The reaction [C11H19O2]* + Hf(NMe2)4 → NMe2* + [C11H19O2]Hf(NMe2)3* (Hf(NMe2)4 = tetrakis(dimethylamido)hafnium) at a full inhibitor layer of 2,2,6,6-tetramethyl-3,5-heptanedione (enol) (bound by Hthd + OH* → C11H19O2* + H2O; 1.4 per nm²), less one molecule per cell, on amorphous SiO₂ with 4.1 OH/nm² (supercell area 1.45 nm², p_gas = 10 Pa) was studied in transition-state theory on rev-vdW-DF2//r2SCAN+rVV10 (remark: not checked against measurements; from a constrained structure, not a true saddle; one patch of a glass that a learned potential made; the product can fall back, so it assumes a further step that takes 1 s; the slab has a lower form; with estimated vibrations), where its log10 of the net rate per site in s⁻¹, ignoring competing reactions (150 °C) equals -32.7, its log10 of the net rate per site in s⁻¹, ignoring competing reactions (250 °C) equals -30.0 and its log10 of the net rate per site in s⁻¹, ignoring competing reactions (350 °C) equals -28.1.
germanium-substituted ZrO₂ in the antipolar Pbca structure with a dopant cation fraction of 12.5% and plane-by-plane filling of contiguous cation planes normal to the polar cell's b axis (supercell of Zr₂₈Ge₄O₆₄, σij = 0 for all components) was studied in HSE06 on r2SCAN+rVV10 geometries (remark: not checked against measurements; the monoclinic phase is strongly distorted), where its energy relative to the monoclinic phase equals 113.4 meV per formula unit.